Simulation summary

Within rev-vdW-DF2, ZrMoSe2Te2 (space group P-3m1) is found to have an enthalpy of formation of -0.6 eV per atom.
tetragonal Al₄SnFe₅ (space group P4/mmm) was studied in SevenNet-l3i5 (machine-learned potential), where its bulk modulus B equals 176 GPa.
rhombohedral BiSrSeS (space group R3m) was studied in PBEsol, where its enthalpy of formation equals -1.0 eV per atom.
monoclinic Al₇P₆Sb (space group Cm) (-0.75% [010] uniaxial strain) was studied in PET-OMat-S (machine-learned potential), where its V/N equals 22 Å^3/atom.
orthorhombic PdRh₆Fe (space group Pmm2) was studied in PBEsol (remark: not the ground state), where its enthalpy of formation equals 0.0 eV per atom.
Within DD-r2SCANH, monoclinic C₆F₄I₂ (space group P2₁/c) is found to have a calculated bandgap of 5.5 eV.
orthorhombic PdPtMn₂ (space group Pmmm) was studied in PBEsol (remark: not the ground state; doubtful), where its magnetocrystalline anisotropy energy (positive for an easy axis) equals -0.276 meV/atom and its magnetocrystalline anisotropy constant K (K > 0 for an easy axis) equals -3.073 MJ/m³.
InGa3PAs3 (space group Pmm2) was studied in HSE06, where its calculated direct band gap equals 1.199 eV.
tetragonal PdV₅ (space group P4/mmm) (biaxially strained by -0.8% in the (001) plane) was studied in CHGNet 0.3.0 (machine-learned potential), where its V/N equals 14 Å^3/atom.
Within GW (G₀W₀@PBEsol), Na2TlNbO4 (space group I-42m) is found to have a calculated bandgap of 4.8 eV.
Within TASK, triclinic Pd₃Mn₃Fe (space group P1) is found to have a magnetic moment of 0.0 Bohr magnetons per atom.
Zr2CrMnCo2 (space group Cmcm) (-1.5% biaxial strain in the (100) plane) was studied in PBEsol (remark: doubtful), where its d_max from Cr to its first coordination shell equals 2.424 angstrom and its relative change in the (100) interplanar spacing equals 1.072 %.